Task: estimate the DFT-HSE06 result for vanadium (V, which isn't a vacancy) on Si's site next to a vacancy of C in 4H-SiC (space group P63mc) (4H polytype, charge -2, spin 1/2, on the hexagonal site of C and the quasi-cubic site of Si, about Cs symmetry, nucleus: V with 3 C at 2.12 to 2.26 Å and 3 Si at 2.49 to 2.59 Å, part of the defect and with the most spin) (remark: transition-metal guests' couplings missed their lab check; the orbital term is left out, and may be large).
Answer: ⁵¹V isotropic HFCC -95.1 MHz and ⁵¹V anisotropic hyperfine coupling constant b (A_∥ = A_iso + 2b) -70.3 MHz